Simulation summary

At the r2SCAN+D3(BJ)-ATM+SOC level, PdAuAgCu [P4mm] shows a density of states within about 0.2 eV of the Fermi level of 0.296 states/eV per atom and a mean Fermi velocity of 8.518 10⁵ m/s.

According to AM05, ordered Zr0.5Ti0.5C [P-3m1] has a density of states within about 0.2 eV of the Fermi level of 0.136 states/eV per atom.

At the vdW-DF2 level, TiF [R-3m] (+2% biaxial strain parallel to (0001), zero out-of-plane strain) (remark: doubtful: the average over energy may be far from the value at the Fermi level itself, and can even change the other way) shows a density of states within about 0.2 eV of the Fermi level of 0.417 states/eV per atom and a mean Fermi velocity of 1.131 10⁵ m/s.

According to HSE06, V3Mo2 [I4/mmm] (fixed Ti3Mo2 cell) has a density of states within about 0.2 eV of the Fermi level of 0.943 states/eV per atom.

At the WC level, epsilon-FeSi-type NiSi shows a density of states within about 0.2 eV of the Fermi level of 0.341 states/eV per atom.

At the LDA level, Zr6AlO [R-3] shows a density of states within about 0.2 eV of the Fermi level of 0.909 states/eV per atom.

At the optB88-vdW level, ordered TiRh2Si0.5Ge0.5 [Cmmm] (biaxially strained by +1.5% in the (001) plane) shows a density of states within about 0.2 eV of the Fermi level of 0.436 states/eV per atom.

According to PBEsol, LaAg4In2 [I4/mmm] has a density of states within about 0.2 eV of the Fermi level of 0.379 states/eV per atom, a shear modulus (Hill average) of 32.19 GPa, a Young's modulus (Hill average) of 85.96 GPa, an elastic constant C11 of 147.1 GPa, an elastic constant C12 of 67.05 GPa and an elastic constant C13 of 49.81 GPa.